First-principles data

[PW91] CuAu-ordered InGaP2 [P-4m2] (remark: doubtful: it includes the strain energy of another functional's geometry): E_mix (ref. InP and GaP, both F-43m) = 25.11 meV atom⁻¹
[LDA] luzonite-type InGa₃P₄ (remark: doubtful: it includes the strain energy of another functional's geometry): E_mix (ref. InP and GaP, both F-43m) = 21.22 meV atom⁻¹